At the PBEsol level, SnFe3Ge2 (space group P6/mmm) (remark: without LO-TO splitting) shows a top optical phonon of 314 cm⁻¹. According to MACE-MPA-0+D3(BJ) (machine-learned potential), Y2ScAlS6 (space group R3, No. 146) (remark: without LO-TO splitting) has a top optical phonon of 355 cm⁻¹. At the PBEsol level, PdNi2Tl (space group P4/mmm) (remark: without LO-TO splitting) shows a top optical phonon of 226 cm⁻¹. According to PBEsol, LiCd2GaTe4 (space group I-42m, No. 121) (pressurized to 6 GPa) (remark: without LO-TO splitting) has a top optical phonon of 426 cm⁻¹. At the PET-MAD-S 1.6 (machine-learned potential) level, SrHfP2 (space group R-3m, No. 166) (remark: without LO-TO splitting) shows a top optical phonon of 340 cm⁻¹. At the HSEsol level, TiZr4 (space group I4/m) (remark: without LO-TO splitting) shows a top optical phonon of 200 cm⁻¹. At the r2SCAN level, LaPt2Ge2 (space group I4/mmm) (remark: without LO-TO splitting) shows a top optical phonon of 219 cm⁻¹. At the SevenNet-0 (machine-learned potential) level, SrMg3SnN4 (space group Cm, No. 8) (remark: without LO-TO splitting) shows a top optical phonon of 622 cm⁻¹.